Computed values

Task: estimate the SevenNet-0 (machine-learned potential) result for In substituting for Sn in La4Ag3Sn (space group I4/mmm) (1 in 4).
Answer: substitution energy E_sub 0.59 eV

Q: What does r2SCAN+SOC give for Na incorporated on the Ca sublattice in hexagonal CaHf3N4 (space group #194) (1 in 6) (remark: doubtful: it includes the strain energy of another functional's geometry)?
A: The substitution energy E_sub is 1.07 eV.

Q: What does HSE06 hybrid DFT give for B substituting for C in Y2CN2O2 (space group P63/mmc) (1 in 6) (remark: doubtful: it includes the strain energy of another functional's geometry)?
A: The substitution energy E_sub is 1.27 eV.

Task: estimate the DFT-LDA result for Ga incorporated on the Zn sublattice (site 2 of 2) in triclinic CdHgZn2Se4 (space group #1) (1 in 8).
Answer: substitution energy E_sub 0.87 eV

Q: What does MACE-MPA-0 (machine-learned potential) give for Co incorporated on the Cr sublattice in tetragonal VCr2Mn3 (space group #123) (1 in 8)?
A: The substitution energy E_sub is 0.18 eV.

Q: What does r2SCAN meta-GGA give for Al incorporated on the Hg sublattice (site 2 of 2) in monoclinic Hg2Zn3Se4Te (space group #8) (1 in 6) (remark: doubtful)?
A: The substitution energy E_sub is -1.14 eV.

Q: What does AM05 give for Pt incorporated on the Ir sublattice in cubic CrFe4Ir (space group #216) (1 in 4) (remark: doubtful: it includes the strain energy of another functional's geometry)?
A: The substitution energy E_sub is -0.18 eV.

Task: estimate the PET-MAD-S 1.6+D3(BJ) (machine-learned potential) result for Ra incorporated on the Cs sublattice in tetragonal Cs2SrCdAs2 (space group #115) (1 in 8).
Answer: substitution energy E_sub -0.34 eV

Task: estimate the r2SCAN+rVV10 result for Ti substituting for Cu in Cu2CdGeTe4 (space group I-42m) (1 in 8).
Answer: substitution energy E_sub -0.04 eV

Task: estimate the r2SCAN+rVV10 result for Se incorporated on the Br sublattice (next to 3 Sc and 1 Y) in monoclinic Y2Sc2BBr5 (space group #12) (1 in 15).
Answer: substitution energy E_sub -0.17 eV

Task: estimate the DFT (PBEsol) result for W substituting for Mo (8-fold site) in V4Mo3Co (space group P4/mmm) (1 in 12).
Answer: substitution energy E_sub 0.08 eV

Task: estimate the DFT-LDA result for Al incorporated on the B sublattice in hR24-WB3 (space group #166) (1 in 24) (remark: doubtful: it includes the strain energy of another functional's geometry).
Answer: substitution energy E_sub 3.87 eV